Simulation summary

When KCr2O2N (R-3m) is calculated with r2SCAN meta-GGA, the crystallographic density Dx is 4.76 g cm⁻³, the formation energy with respect to competing phases is 49 meV atom⁻¹ and the cohesive energy (E_coh) is 4.72 eV/atom.